formula; symmetry; case; functional; remark; total magnetic moment per atom [μB/atom]
V4W5; I4/mmm; (100) surface, 9.2 Å film; GGA-PBEsol; -; 0.37
TaRu; -; (010)-oriented slab, ≈10 Å thick, Ru → Co substitution at the outermost Ru sites; r²SCAN; -; 0.40
MnAu₃; -; (0001)-oriented slab, thickness t ≈ 9 Å; r²SCAN; not the ground state; 1.18
GdRhSi (110) surface; Pnma; 7.3 Å thick film; HISS; -; 2.59
FePt2Ga; I4/mmm; -; HSE; doubtful: the cells may be in different spin or electronic states, so their differences needn't come from the stated change; 0.86
La₃Fe₂B₂N₃; I4/mmm; -; r²SCAN; -; 0.30
Rb2NaMnO4; P21/m; (010) surface, 8.9 Å film; r2SCAN+rVV10; -; 0.25
CaFe2SiP; I4mm; (100) surface, 3.9 Å film; HSE; -; 1.00